Simulation summary

| formula | space group | case | theory | remark | result |
|---|---|---|---|---|---|
| molecular N₂ at an interstitial site in a-In-Zn-O (In:Zn atomic ratio 2:1) | - | charge 0, as an N2 molecule, with N bonded to Zn at 2.14 Å, and N bonded to Zn at 2.24 Å | r2SCAN | a learned potential made the glass | d_N–N 1.100 Å; maximum harmonic wavenumber ν̃_max of the defect atoms, host held fixed 2306 cm^-1; mean Bader charge on those nitrogen atoms -0.08 e |
| hydroxylated monoclinic HfO2(-111), with 2.3 terminal OH, 2.3 bridging OH and 2.3 H2O per nm² | - | etch step *Hf + *OH + HCl(g) + H2O(g) → *Hf-Cl + H2O(g) + H2O(g) (HCl turning OH into H2O, with H2O as the proton's relay), 1.31 nm² cell | rev-vdW-DF2//r²SCAN+rVV10 | not checked against measurements; no saddle was found; the barrier from the intact adsorbed state is unknown | effective barrier including desorption, defined as the largest rise from any state to a later state 1.42 eV |
| α-quartz silica | P3₂21 | complex of copper at an interstitial site and silicon-site boron (Cuᵢ–B_Si), charge +1, spin 1/2, about C1 symmetry, nucleus: Cu with 3 O at 1.84 to 2.00 Å and 1 B at 2.53 Å, part of the defect and with the most spin | PBEsol on HSE06 geometries | - | Voronoi spin population of the atom 0.597 electrons |
| isolated system of one neutral manganese atom and one neutral rubidium atom | - | lowest-energy electronic solution found, interaction potential in units of the bare nucleus–nucleus Coulomb energy | scalar-relativistic r²SCAN | not checked against measurements | screening function Φ(R = 3.25 Å) -4.65e-06; screening function Φ(R = 3.5 Å) -4.81e-05 |
| gaseous Nb4F20 in the saturated vapor over solid Nb4F20 | - | molecular crystal, space group C2/m, 1 formula unit per primitive cell | r²SCAN+rVV10//rev-vdW-DF2 | the same calculation in rev-vdW-DF2 missed its lab check on differences between like compounds; melting and decomposition are ignored | vapor mole fraction y_i at P_sat = 1 Torr 0.14 |
| the gas-phase reaction B(OtBu)3 → B(OtBu)2 + OtBu | - | - | a collision-limit estimate on ωB97M-V//PBE0-D3(BJ) | not checked against measurements | maximum possible log10 k∞ at 200 °C, k∞ in s⁻¹ -40.8; maximum possible log10 k∞ at 300 °C, k∞ in s⁻¹ -29.9; maximum possible log10 k∞ at 400 °C, k∞ in s⁻¹ -22.2 |
| clean Mo(110) | - | Hf atom (bonded to 4 O, and to Mo of the surface) of intact adsorbed Hf(OMe)4, adsorption density 0.89 nm⁻² | RPBE ΔSCF on r²SCAN+rVV10 geometries | not checked against measurements; less sure for a transition metal in a compound | core-level Hf 4f7/2 binding-energy shift (relative to Hf bonded to 4 O in gaseous Hf(OMe)4, after adding the adsorbate-free surface's work function) -1.73 eV |
| wurtzite zinc oxide | P6₃mc | complex of the zinc vacancy and oxygen-site sulfur (VZn–SO), charge 0, atom: O with 1 S at 1.76 Å and 3 Zn at 2.07 to 2.18 Å, 1.7 Å from the defect | r²SCAN ΔSCF | such values missed their lab check | O 1s core-electron binding energy shift (ΔCEBE) relative to the pristine lattice 1.38 eV; O 1s BE shift due to initial-state effects, relative to the perfect lattice 1.57 eV; final-state contribution to the O 1s core-level shift relative to the perfect crystal -0.19 eV |
| the gas-phase dissociation AlMe3(thf) → AlMe2(thf) + CH3 | - | thf: tetrahydrofuran | r²SCAN-D4//ωB97X-D3(BJ) | not checked against measurements | BDE at 0 K 3.38 eV |
| As in place of one Si atom 4.5 Å below the Mo/Si-terminated tetragonal MoSi2(110) surface | - | - | rev-vdW-DF2 | this method missed its lab check on pure metals | substitution energy E_sub with AsH₃ gas minus 3/2 H₂ as the As reservoir and solid Si as the Si reservoir -0.07 eV |
| ferroelectric Pca2_1 Hf₀.₅Zr₀.₅O₂(001) film sandwiched between Ta-terminated TaN(111) electrodes under short-circuit conditions | - | 8 cation planes thick, ordered alloy, rock-salt TaN strained to fit the film, abrupt single-domain model, polarization counted from cubic fluorite, polarized from bottom to top, with one O moved from the film's outermost layer into the electrode at the bottom interface, one per 79 Å², neutral cell, planes counted from the interface that the polarization points away from | r²SCAN+rVV10 | not checked against measurements; an electrode reconstructed; the defect is spread over several sites | band shift due to the defect at cation plane 1, relative to E_F 0.02 eV; band shift due to the defect at cation plane 2, relative to E_F 0.01 eV; band shift due to the defect at cation plane 3, relative to E_F -0.01 eV; band shift due to the defect at cation plane 4, relative to E_F -0.01 eV; band shift due to the defect at cation plane 5, relative to E_F -0.01 eV; band shift due to the defect at cation plane 6, relative to E_F -0.01 eV |
| ion-pair production in the gas phase (e + CrO₂(OH) → CrO(OH)⁺ + O⁻ + e) | - | - | PBE0-D3(BJ)//ωB97X-D3(BJ) | not checked against measurements; the double hybrid and the other functionals disagree | 0 K thermochemical limit for the reaction 11.79 eV |
| gas-phase reaction BMe2(NH2) → BMe(NH2) + Me | - | - | PBE0-D3(BJ) | not checked against measurements | bond-breaking enthalpy at 298 K 422.2 kJ mol⁻¹; molar reaction entropy Δ_rS_m at 298 K and 1 bar 166 J/(mol K) |
| Ruddlesden-Popper phase Ca₂TiO₄ | - | (001) film at -2% biaxial strain, space group Pbca, the ideal Ruddlesden-Popper cell's axes a ≤ b, single domain at 0 K and fixed strain | LDA | the same calculation in r2SCAN+rVV10 missed its lab check | smallest eigenvalue of the static dielectric tensor 18.6; intermediate principal value of the static permittivity tensor 49.8; static dielectric constant ε_s (largest principal component) 66.1 |
| In-Ga-Zn oxide (amorphous, 3:1:1 metal atomic ratio) | - | O atom (of a hydroxyl; neighbours Zn at 2.11 Å (which has 4 O), In at 2.26 Å (6 O), In at 2.28 Å (5 O); H at 0.977 Å; 0.98 Å from the defect) at interstitial H (charge +1; as a hydroxyl; nearest metals In at 2.6 Å, In at 2.7 Å, Zn at 2.9 Å, In at 2.9 Å and In at 3.1 Å) | r2SCAN | such values missed their lab check; a learned potential made the glass | ¹⁷O QCC (C_Q) -5.64 MHz; asymmetry parameter of the nuclear quadrupole interaction 0.77 |
| elementary step CH₂CH* → C₂H₂* + H* at the Al/Ir-terminated (110) surface of IrAl | - | - | harmonic transition-state theory on rev-vdW-DF2 | this method missed its lab check on barriers | log10 of the rate constant of the forward reaction in s⁻¹ at 200 °C 8.6; log10 of the rate constant of the forward reaction in s⁻¹ at 300 °C 9.4; log10 of the rate constant of the forward reaction in s⁻¹ at 400 °C 9.9; log₁₀(k_−1/s⁻¹), reverse step, per site with θ = 1 for each reacting adsorbate, T = 300 °C 3.1 |